Compound; Space group; Method; Remark; Formation energy referenced to the C2 phases of Cd₂Ge₂PAs₃ and Cd₂Ge₂PBi₃ [meV/atom]
Cd₂Ge₂PBiAs₂; C2; AM05; doubtful: it includes the strain energy of another functional's geometry; 12.73